Task: estimate the r2SCAN meta-GGA result for CaPdAl2 [Cmcm] (element: H).
Answer: avg. E_bind of interstitial H 0.26 eV/atom, volumetric strain ΔV/V_0 due to filling with H 2.4 %, inserted H per f.u. 1, energy above the convex hull of competing phases when fully loaded with hydrogen 107 meV/atom and absolute value of the volume change per inserted hydrogen atom 1.9 Å^3

Q: What does r2SCAN meta-GGA give for GdCu4Ag [F-43m]?
A: The avg. E_bind of interstitial H is -0.06 eV/atom, the volumetric strain ΔV/V_0 due to filling with H is 7.5 %, the inserted H per f.u. is 2, the energy above the convex hull of competing phases when fully loaded with hydrogen is 147 meV/atom and the avg. E_bind of H inserted into the host is -0.06 eV.

Q: What does r2SCAN meta-GGA give for YCuGe [P63/mmc] (element: H)?
A: The avg. E_bind of interstitial H is 0.10 eV/atom, the volumetric strain ΔV/V_0 due to filling with H is 2.9 %, the inserted H per f.u. is 1, the energy above the convex hull of competing phases when fully loaded with hydrogen is 70 meV/atom and the absolute value of the volume change per inserted hydrogen atom is 1.7 Å^3.

Task: estimate the r2SCAN meta-GGA result for ZrRhSi [Pnma] (element: H).
Answer: avg. E_bind of interstitial H 0.10 eV/atom, volumetric strain ΔV/V_0 due to filling with H 2.6 %, energy above the convex hull of competing phases when fully loaded with hydrogen 1 meV/atom, absolute value of the volume change per inserted hydrogen atom 1.2 Å^3 and avg. E_bind of H inserted into the host 0.10 eV

Q: What does r2SCAN meta-GGA give for GdCuGe [P-6m2] (element: H)?
A: The avg. E_bind of interstitial H is 0.27 eV/atom, the volumetric strain ΔV/V_0 due to filling with H is -1.8 %, the energy above the convex hull of competing phases when fully loaded with hydrogen is 51 meV/atom, the volume expansion per absorbed hydrogen atom is -1.1 Å^3 and the avg. E_bind of H inserted into the host is 0.27 eV.

Q: What does r2SCAN meta-GGA give for Sr2Pt2In [C2/c] (element: H)?
A: The avg. E_bind of interstitial H is 0.09 eV/atom, the volumetric strain ΔV/V_0 due to filling with H is 18.3 %, the inserted H per f.u. is 2 and the energy above the convex hull of competing phases when fully loaded with hydrogen is 117 meV/atom.

Q: What does r2SCAN meta-GGA give for U3Rh2AuZn3 [P-62m] (element: H)?
A: The avg. E_bind of interstitial H is 0.08 eV/atom, the volumetric strain ΔV/V_0 due to filling with H is 5.5 %, the inserted H per f.u. is 2, the energy above the convex hull of competing phases when fully loaded with hydrogen is 87 meV/atom and the volume expansion per absorbed hydrogen atom is 4.9 Å^3.

Task: estimate the r2SCAN meta-GGA result for TiTaNi4 [P4/mmm] (element: H).
Answer: avg. E_bind of interstitial H 0.16 eV/atom, volumetric strain ΔV/V_0 due to filling with H 2.8 %, inserted H per f.u. 1, energy above the convex hull of competing phases when fully loaded with hydrogen 93 meV/atom and absolute value of the volume change per inserted hydrogen atom 2.1 Å^3

Q: What does r2SCAN meta-GGA give for U3Rh2HgZn3 [P-62m] (element: H)?
A: The avg. E_bind of interstitial H is 0.11 eV/atom, the volumetric strain ΔV/V_0 due to filling with H is 5.1 %, the inserted H per f.u. is 2, the energy above the convex hull of competing phases when fully loaded with hydrogen is 100 meV/atom and the volume expansion per absorbed hydrogen atom is 4.6 Å^3.

Q: What does r2SCAN meta-GGA give for B2 YZn (element: H)?
A: The avg. E_bind of interstitial H is 0.42 eV/atom, the volumetric strain ΔV/V_0 due to filling with H is 25.1 %, the inserted H per f.u. is 3 and the energy above the convex hull of competing phases when fully loaded with hydrogen is 166 meV/atom.

Q: What does r2SCAN meta-GGA give for Ho3Mg3CuAu2 [P-62m] (element: H) (remark: 4f levels left out)?
A: The avg. E_bind of interstitial H is 0.29 eV/atom, the volumetric strain ΔV/V_0 due to filling with H is 0.3 %, the inserted H per f.u. is 1, the energy above the convex hull of competing phases when fully loaded with hydrogen is 65 meV/atom and the absolute value of the volume change per inserted hydrogen atom is 0.5 Å^3.

Task: estimate the r2SCAN meta-GGA result for B2 TmIr (element: H) (remark: 4f levels left out).
Answer: avg. E_bind of interstitial H 0.25 eV/atom, volumetric strain ΔV/V_0 due to filling with H 37.0 %, inserted H per f.u. 3 and energy above the convex hull of competing phases when fully loaded with hydrogen 17 meV/atom